Simulation summary

Cu₄AgAl₅ (space group P4/mmm), +2.4% uniaxial deformation along [110]
functional: r²SCAN
average DOS within approximately ±0.2 eV of the Fermi level: 0.294 states/eV per atom

V2MoCoIr2Si3 (space group Amm2)
functional: PBEsol
average DOS within approximately ±0.2 eV of the Fermi level: 0.999 states/eV per atom
spin polarization near the Fermi level: 17.20 %
highest spin moment of any atom: 0.874 μB

CaRhSe₃ (space group Cmcm), ε_biax = -1% in the (001) plane
functional: r2SCAN-L
average DOS within approximately ±0.2 eV of the Fermi level: 0.514 states/eV per atom

Co₂GaGe (space group Fm3̄m), +0.75% uniaxial deformation along [111]
functional: WC
average DOS within approximately ±0.2 eV of the Fermi level: 0.403 states/eV per atom
average Fermi velocity: 4.655 10⁵ m/s
spin polarization near the Fermi level: 31.30 %
highest spin moment of any atom: 0.605 μB
magnetocrystalline anisotropy energy E_MCA (positive favors an easy axis): -0.002 meV per atom
E_MCA/V (easy axis positive): -0.031 MJ/m³

SrIr₂Si₂ (space group I4/mmm)
functional: vdW-DF-C09
average DOS within approximately ±0.2 eV of the Fermi level: 0.277 states/eV per atom

Hf4Mo (space group R-3m)
functional: PBEsol
average DOS within approximately ±0.2 eV of the Fermi level: 0.884 states/eV per atom

Y₃PSb₂ (space group P3̄m1)
functional: rev-vdW-DF2
average DOS within approximately ±0.2 eV of the Fermi level: 0.170 states/eV per atom

YZnAl₄ (space group F4̄3m)
functional: PBEsol
average DOS within approximately ±0.2 eV of the Fermi level: 0.688 states/eV per atom

Mn₄GaSn₃ (space group R3)
functional: PBEsol
average DOS within approximately ±0.2 eV of the Fermi level: 0.603 states/eV per atom
spin polarization near the Fermi level: -57.85 %
highest spin moment of any atom: 2.444 μB

In₂Ga₂NSb₃ (space group R3̄m)
functional: PBEsol
remark: doubtful
average DOS within approximately ±0.2 eV of the Fermi level: 0.423 states/eV per atom

Ni₂AuIn (space group F4̄3m)
functional: LDA
average DOS within approximately ±0.2 eV of the Fermi level: 0.591 states/eV per atom
average Fermi velocity: 5.805 10⁵ m/s

NbGeW₂Si₂ (space group Amm2)
functional: r²SCAN
average DOS within approximately ±0.2 eV of the Fermi level: 0.553 states/eV per atom